Formula, Case, Theory, Remark, Result
amorphous In-Zn-O with In:Zn = 1:3, "O atom (of a hydroxyl; neighbours Zn at 1.98 Å (which has 4 O), In at 2.28 Å (5 O); H at 0.987 Å; 0.99 Å from the defect) at interstitial H (charge +1; as a hydroxyl; nearest metals Zn at 2.3 Å, In at 2.7 Å, Zn at 2.7 Å, Zn at 2.8 Å and In at 2.8 Å), 1 eV broadening, energy scale calibrated to ZnO's measured peak", LAK with a full core hole on r²SCAN geometries, such values missed their lab check; a learned potential made the glass, O K-edge XANES onset energy at σ = 0.25 Mb 532.92 eV; center of gravity of the O K-edge absorption from 528 to 548 eV 539.16 eV; oxygen K-edge absorption peak energy (1st of 2 peaks) 534.4 eV; O K-edge XAS peak position (peak 2 of 2) 537.9 eV
a-InGaZnO (In:Ga:Zn = 1:1:4), "O atom (neighbours Ga at 1.86 Å (which has 4 O), Zn at 1.93 Å (4 O), In at 2.28 Å (5 O), In at 2.63 Å (4 O); 2.73 Å from the defect) at an O vacancy (charge 0; the missing O was bonded to 2 In and 2 Zn; nearest metals In at 1.8 Å, In at 2.2 Å, Zn at 2.4 Å, Zn at 3.0 Å and Zn at 3.4 Å), 1 eV broadening, energy scale calibrated to ZnO's measured peak", LAK with a full core hole on r²SCAN geometries, such values missed their lab check; a learned potential made the glass; it may ionize in a larger cell, O K-edge XANES onset energy at σ = 0.25 Mb 531.53 eV; center of gravity of the O K-edge absorption from 528 to 548 eV 537.80 eV; oxygen K-edge absorption peak energy (1st of 2 peaks) 534.6 eV; O K-edge XAS peak position (peak 2 of 2) 544.1 eV
a-InGaZnO (In:Ga:Zn = 2:1:1), "O atom (neighbours Ga at 2.06 Å (which has 5 O), Zn at 2.09 Å (5 O), In at 2.11 Å (6 O), In at 2.23 Å (6 O)), defect-free, quenched sample 2, rearranged to a lower form, 1 eV broadening, energy scale calibrated to ZnO's measured peak", r²SCAN with a full core hole, such values missed their lab check; a learned potential made the glass, O K-edge XANES onset energy at σ = 0.25 Mb 531.85 eV; center of gravity of the O K-edge absorption from 528 to 548 eV 538.36 eV; oxygen K-edge absorption peak energy (1st of 3 peaks) 535.2 eV; O K-edge XAS peak position (peak 2 of 3) 537.3 eV; O K-edge XAS peak energy E_peak (3rd of 3) 541.7 eV
a-InGaZnO4 (cooling rate 270 K/ps), "O atom (neighbours Ga at 1.82 Å (which has 4 O), Ga at 1.87 Å (5 O), In at 2.17 Å (6 O)), defect-free, quenched sample 2, rearranged to a lower form, 1 eV broadening, energy scale calibrated to ZnO's measured peak", r²SCAN with half a core hole, such values missed their lab check; a learned potential made the glass, O K-edge XANES onset energy at σ = 0.25 Mb 532.57 eV; center of gravity of the O K-edge absorption from 528 to 548 eV 538.84 eV; oxygen K-edge absorption peak energy (1st of 2 peaks) 536.9 eV; O K-edge XAS peak position (peak 2 of 2) 542.7 eV
a-InGaZnO (In:Ga:Zn = 3:1:2), "O atom (neighbours Ga at 1.82 Å (which has 4 O), In at 2.11 Å (5 O), Zn at 2.18 Å (4 O), In at 2.22 Å (6 O); 1.58 Å from the defect) at an O vacancy (charge +2; the missing O was bonded to 1 In, 2 Ga and 1 Zn; nearest metals Zn at 2.0 Å, In at 2.1 Å, Ga at 2.2 Å, Ga at 2.3 Å and In at 3.7 Å), 1 eV broadening, energy scale calibrated to ZnO's measured peak", r²SCAN with a full core hole, such values missed their lab check; a learned potential made the glass; includes a lasting rearrangement of the glass, O K-edge XANES onset energy at σ = 0.25 Mb 531.97 eV; center of gravity of the O K-edge absorption from 528 to 548 eV 538.86 eV; oxygen K-edge absorption peak energy (1st of 2 peaks) 534.2 eV; O K-edge XAS peak position (peak 2 of 2) 539.8 eV
a-InGaZnO (In:Ga:Zn = 10:1:1), "O atom (neighbours In at 2.11 Å (which has 6 O), In at 2.12 Å (6 O), In at 2.14 Å (5 O), In at 2.32 Å (6 O); 3.54 Å from the defect) at an O vacancy (charge +2; the missing O was bonded to 3 In; nearest metals In at 1.9 Å, In at 2.2 Å, In at 2.6 Å, In at 3.5 Å and In at 3.7 Å), 1 eV broadening, energy scale calibrated to ZnO's measured peak", r²SCAN with half a core hole, such values missed their lab check; a learned potential made the glass; the structure isn't a minimum in HSE06; includes a lasting rearrangement of the glass, O K-edge XANES onset energy at σ = 0.25 Mb 531.60 eV; center of gravity of the O K-edge absorption from 528 to 548 eV 538.58 eV; oxygen K-edge absorption peak energy (1st of 2 peaks) 533.7 eV; O K-edge XAS peak position (peak 2 of 2) 539.0 eV
a-InGaZnO (In:Ga:Zn = 2:1:2), "O atom (neighbours Ga at 1.84 Å (which has 4 O), Zn at 2.09 Å (4 O), In at 2.23 Å (6 O), In at 2.30 Å (6 O)), defect-free, quenched sample 4, 1 eV broadening, energy scale calibrated to ZnO's measured peak", r²SCAN with a full core hole, such values missed their lab check; a learned potential made the glass, O K-edge XANES onset energy at σ = 0.25 Mb 531.96 eV; center of gravity of the O K-edge absorption from 528 to 548 eV 538.68 eV; oxygen K-edge absorption peak energy (1st of 4 peaks) 534.0 eV; O K-edge XAS peak position (peak 2 of 4) 537.9 eV; O K-edge XAS peak energy E_peak (3rd of 4) 541.2 eV; photon energy of the 4th of 4 absorption maxima at the oxygen K edge 546.1 eV
a-InGaZnO (In:Ga:Zn = 5:1:3), "O atom (of a hydroxyl; neighbours Zn at 1.96 Å (which has 4 O), In at 2.20 Å (6 O), In at 2.63 Å (6 O); H at 0.997 Å; 1.0 Å from the defect) at interstitial H (charge +1; as a hydroxyl; nearest metals Zn at 2.4 Å, In at 2.5 Å, In at 2.8 Å, In at 3.0 Å and In at 3.1 Å), 1 eV broadening, energy scale calibrated to ZnO's measured peak", LAK with a full core hole on r²SCAN geometries, such values missed their lab check; a learned potential made the glass, O K-edge XANES onset energy at σ = 0.25 Mb 533.28 eV; center of gravity of the O K-edge absorption from 528 to 548 eV 539.32 eV; E_peak of the O K-edge absorption (single peak) 538.6 eV
amorphous In-Ga-Zn oxide (In:Ga:Zn = 5:1:6), "mean spectrum of 32 random O atoms, defect-free, 1 eV broadening, energy scale calibrated to ZnO's measured peak", r²SCAN with a full core hole, such values missed their lab check; a learned potential made the glass, O K-edge XANES onset energy at σ = 0.25 Mb 531.66 eV; center of gravity of the O K-edge absorption from 528 to 548 eV 538.42 eV; E_peak of the O K-edge absorption (single peak) 534.1 eV
a-InGaZnO (In:Ga:Zn = 4:2:3), "O atom (neighbours Zn at 1.94 Å (which has 4 O), In at 2.09 Å (6 O), In at 2.15 Å (6 O), Zn at 2.17 Å (5 O)), defect-free, quenched sample 2, 1 eV broadening, energy scale calibrated to ZnO's measured peak", r²SCAN with a full core hole, such values missed their lab check; a learned potential made the glass, O K-edge XANES onset energy at σ = 0.25 Mb 531.69 eV; center of gravity of the O K-edge absorption from 528 to 548 eV 538.42 eV; oxygen K-edge absorption peak energy (1st of 3 peaks) 533.8 eV; O K-edge XAS peak position (peak 2 of 3) 538.3 eV; O K-edge XAS peak energy E_peak (3rd of 3) 540.4 eV
amorphous In2O3, "O atom (neighbours In at 2.11 Å (which has 6 O), In at 2.11 Å (6 O), In at 2.16 Å (6 O), In at 2.35 Å (6 O)), defect-free, quenched sample 4, 1 eV broadening, energy scale calibrated to ZnO's measured peak", r²SCAN with a full core hole, such values missed their lab check; a learned potential made the glass, O K-edge XANES onset energy at σ = 0.25 Mb 531.87 eV; center of gravity of the O K-edge absorption from 528 to 548 eV 537.92 eV; oxygen K-edge absorption peak energy (1st of 2 peaks) 533.6 eV; O K-edge XAS peak position (peak 2 of 2) 538.4 eV
amorphous In-Ga-Zn oxide (In:Ga:Zn = 1:2:1), "O atom (neighbours Ga at 1.85 Å (which has 5 O), Zn at 1.91 Å (4 O), In at 2.13 Å (7 O)), defect-free, quenched sample 2, 1 eV broadening, energy scale calibrated to ZnO's measured peak", r²SCAN with half a core hole, such values missed their lab check; a learned potential made the glass, O K-edge XANES onset energy at σ = 0.25 Mb 531.99 eV; center of gravity of the O K-edge absorption from 528 to 548 eV 539.31 eV; oxygen K-edge absorption peak energy (1st of 4 peaks) 533.8 eV; O K-edge XAS peak position (peak 2 of 4) 538.4 eV; O K-edge XAS peak energy E_peak (3rd of 4) 542.2 eV; photon energy of the 4th of 4 absorption maxima at the oxygen K edge 546.8 eV